Computed values

Within r2SCAN, Sn₂Ir₂Ba (#129) is found to have a small-sphere absorption in water over the 400–700 nm range of 23 μm²/μm³ and a small-sphere absorption in water over the 700–1350 nm range of 5.9 μm²/μm³.